Simulation summary

crystal	system	method	remark	energy relative to the polar Pca21 film [meV per formula unit]
Sc-doped polar orthorhombic HfO₂ (Pca2₁) with Sc on 6.25% of cation sites and charge-compensating vacancies on 1.56% of O sites	coherent with the (001) plane of the polar phase at +2% biaxial strain, in its own most stable orientation, one SQS supercell (Hf₃₀Sc₂O₆₃)	HSE06 on r2SCAN+rVV10 geometries	not checked against measurements	-12.0
monoclinic (P21/c) HfO2 with Gd on 6.25% of the cation sites and compensating vacancies on 1.56% of the O sites	clamped to the polar phase's (001) plane at -3% biaxial strain, in its own lowest orientation, one quasi-random Hf30Gd2O63 cell	r2SCAN+rVV10	not checked against measurements	-10.4
HfO₂:Ce (12.5 cat%) in the monoclinic P21/c phase	coherent with the (111) plane of the polar phase at +2% biaxial strain, in its own most stable orientation, one SQS supercell (Hf₂₈Ce₄O₆₄)	DFT-r2SCAN	not checked against measurements	3.6
monoclinic ZrO₂, space group P21/c, doped with strontium (6.25% of cation sites) and containing 3.12% compensating oxygen vacancies	coherent with the (001) plane of the polar phase at +2% biaxial strain, in its own most stable orientation, one SQS supercell (Zr₃₀Sr₂O₆₂)	DFT (LDA)	not checked against measurements; the monoclinic phase is strongly distorted	-33.8